Cd2GeSe4 (space group I-42m) by MACE-MPA-0 (machine-learned potential) (remark: without LO-TO splitting) → highest-frequency Γ mode without LO–TO splitting 242 1/cm
InAsSTe<sub>2</sub> (space group Imm2, #44), lattice parameters set to InSbSTe<sub>2</sub> values by r2SCAN meta-GGA (remark: doubtful) → mean density of states in a window of roughly ±0.2 eV centred on E<sub>F</sub> 0.449 states/eV per atom
Be5Fe (space group F-43m), spins alternating (001) planes by GGA-PBEsol → mean density of states in a window of roughly ±0.4 eV centred on E<sub>F</sub> 0.590 states/eV per atom, maximum site-projected spin moment 1.147 Bohr magnetons, E − E<sub>FM</sub> (reference started ferromagnetic) 35.07 meV per Fe atom
Hg<sub>2</sub>Cd<sub>4</sub>S<sub>3</sub>Se<sub>3</sub> (space group P3m1, #156), (0001) in-plane biaxial strain of +1.6% by GGA-PBEsol → E<sub>strain</sub> 3.443 meV per atom, average of the two in-plane principal stresses (tension taken as positive) 1.376 GPa
Ta<sub>2</sub>Mn<sub>3</sub>Al (space group P4/mmm, #123), (110) in-plane biaxial strain of -3.6% by GGA-PBEsol → unit-cell edge length a 3.025 Å, c-axis lattice parameter 8.459 Å, crystal density 11.90 g/cc, mean nearest-neighbor separation 2.489 Å, min. Ta–1NN distance 2.508 Å, first-shell Ta bond distance (max.) 3.025 Å
Li2O8IBr (space group I-4m2) by M11-L → computed direct gap E<sub>g</sub>,dir 3.404 eV
MnCr2GeSe6 (space group R3) by TM (remark: doubtful: it includes the strain energy of another functional's geometry) → ΔE<sub>f</sub> -0.42 eV per atom
C<sub>6</sub>H<sub>7</sub>FO<sub>3</sub> (space group P1, #1), 1 GPa by r2SCAN+D3(BJ) → effective mass of electrons 2.25 mₑ
Ag<sub>2</sub>Cu<sub>2</sub>O<sub>3</sub> (space group I4<sub>1</sub>/amd, #141), 6 GPa by r2SCAN meta-GGA (remark: doubtful) → net magnetization 0.28 μB/atom
LuAu<sub>2</sub> (space group P6/mmm, #191), ε_[0001] = +2.4%, uniaxial by vdW-DF-cx (remark: doubtful) → E<sub>strain</sub> 4.512 meV per atom
Sr<sub>2</sub>Ti<sub>2</sub>O<sub>5</sub> (space group P4/mmm, #123) by r2SCAN meta-GGA → volume 13.0 Å^3/atom
GeZr<sub>3</sub>O<sub>8</sub> (space group P-4m2, #115) by LAK → hole conductivity effective mass (directional harmonic mean) 1.405 mₑ
Si<sub>5</sub>C<sub>3</sub> (space group P-4m2, #115) by TPSS (remark: doubtful: the k-mesh, or the interpolation on it, may be too coarse) → mean density of states in a window of roughly ±0.2 eV centred on E<sub>F</sub> 0.234 states/eV per atom
Ba<sub>4</sub>SbTe<sub>2</sub>I (space group I4/mmm, #139) by r2SCAN+rVV10 → computed E<sub>g</sub> 0.89 eV
MoW<sub>3</sub>Te<sub>8</sub> (space group Imm2, #44), (010) in-plane biaxial strain of -1% by r2SCAN+rVV10 → first-shell W bond distance (max.) 2.721 Å, lattice strain perpendicular to the (010) planes 0.535 %
Eu2MgZnAl6 (space group C222) by HISS → mean density of states in a window of roughly ±0.2 eV centred on E<sub>F</sub> 0.205 states/eV per atom, spin polarisation of the electronic states near the Fermi level -2.74 %, maximum site-projected spin moment 7.000 Bohr magnetons
Pb3ZnS4 (space group P-43m), on the lattice of Pb3ZnSe4 by DFT-LDA (remark: doubtful: the gap is so narrow that the bands may be crossed or inverted) → computed direct gap E<sub>g</sub>,dir 1.267 eV
Y<sub>6</sub>GeTe<sub>3</sub>Se<sub>2</sub> (space group C2/m, #12) by GGA-PBEsol → volume 25.9 Å^3/atom
Mo<sub>2</sub>S<sub>2</sub>SeTe (space group P3m1, #156), (0001) in-plane biaxial strain of -1% by r2SCAN+D3(BJ) → unit-cell edge length a 3.256 Å, c-axis lattice parameter 12.93 Å, crystal density 6.472 g/cc, mean nearest-neighbor separation 2.475 Å, min. Te–1NN distance 2.697 Å, first-shell Te bond distance (max.) 2.697 Å
Mn<sub>2</sub>SbBi (space group R-3m, #166) by HSE06 hybrid DFT (remark: without LO-TO splitting) → highest-frequency Γ mode without LO–TO splitting 164 1/cm
CoSbSe4 (space group C2/m) by rVV10 → mean bond length between the Co site and its 6 nearest neighbours 2.455 Å
MnOsCo6Ga4 (space group I4/mmm) by GGA-PBEsol → crystal density 10.65 g/cc, mean nearest-neighbor separation 2.474 Å, unit-cell edge length a 3.719 Å, c-axis lattice parameter 19.79 Å, mean bond length between the Os site and its 8 nearest neighbours 2.489 Å
1T-PtS<sub>2</sub> by r2SCAN+D3(BJ) → crystal density 7.757 g/cc, mean nearest-neighbor separation 2.387 Å, unit-cell edge length a 3.552 Å, c-axis lattice parameter 5.079 Å, mean bond length between the Pt site and its 6 nearest neighbours 2.387 Å; vs measured: density = 7.85 g/cm³ (300 K), a = 3.54, c = 5.02 Å (CdI2 type (C6))
VSiP (space group P4/nmm, #129) by r2SCAN meta-GGA → crystal density 4.608 g/cc, mean nearest-neighbor separation 2.442 Å, unit-cell edge length a 3.303 Å, c-axis lattice parameter 7.268 Å, mean bond length between the V site and its 9 nearest neighbours 2.521 Å
CdTlN<sub>3</sub>O<sub>6</sub> (space group R3, #146) by GGA-PBEsol (remark: doubtful) → hole conductivity effective mass (directional harmonic mean) 1.452 mₑ
NaAlSe<sub>2</sub> (space group I-42d, #122), lattice parameters set to AgAlSe<sub>2</sub> values by evGW@r2SCAN → computed direct gap E<sub>g</sub>,dir 5.502 eV
SrMg<sub>2</sub>Pd (space group Cmcm, #63) by r2SCAN meta-GGA → volume 25.4 Å^3/atom
TaW4Cr4 (space group I4/mmm) by GGA-PBEsol (remark: without LO-TO splitting) → highest-frequency Γ mode without LO–TO splitting 328 1/cm
Sc<sub>8</sub>AlInBi<sub>2</sub>N<sub>4</sub> (space group Imm2, #44), (001) in-plane biaxial strain of +1% by GGA-PBEsol → volume 17.0 Å^3/atom
Ta<sub>3</sub>Ru (space group Pm-3n, #223) by LAK → volume 17.6 Å^3/atom
PdCo3GeSi3 (space group R3), at 20 GPa by optB88-vdW → mean density of states in a window of roughly ±0.2 eV centred on E<sub>F</sub> 0.415 states/eV per atom
WPd<sub>9</sub>Au<sub>2</sub> (space group I4/mmm, #139) by r2SCAN meta-GGA → volume 15.4 Å^3/atom